Computed values

With r2SCAN, we obtain for NiAlCu₃ (space group Cm) a V/N of 11.8 Å³/atom.

With r2SCAN, we obtain for a (010)-oriented Pb₅S₂SeTe₂ surface (space group C2/m) (slab thickness = 8.7 Å) a surface formation energy of 0.26 J/m².

With PBEsol, we obtain for neutral Laᵢ in La₂PoH₄ (space group R3̄m) (49-site supercell) a total spin moment per cell of 1 μB and a largest local spin magnetic moment μ_spin of 0.091 μB.

With r2SCAN+rVV10, we obtain for Ti₃Pt₂NiGe₃ (space group Imm2) (remark: doubtful) a reciprocal of the direction-averaged inverse hole effective mass of 0.753 m0.

Calculations on a (001)-oriented In₃SnBi surface (space group C2/m) (slab thickness = 10.6 Å) with HSE12s+SOC yield a computed bandgap energy of 0.00 eV.

Calculations on CaLa₂Cu₃ (space group P4/mmm) with HSE06 (remark: doubtful: it includes the strain energy of another functional's geometry) yield an enthalpy of formation of -0.11 eV per atom.

With PBEsol, we obtain for ScAlGa₂Nb₄O₁₆ (space group P1) (remark: doubtful) a reciprocal of the direction-averaged inverse hole effective mass of 1.925 m0.

With MACE-MPA-0 (machine-learned potential), we obtain for Co(V) (12-fold site) in V₅Se₄ (space group I4/m) (substituted fraction x = 1/15) a substitutional energy of 1.03 eV.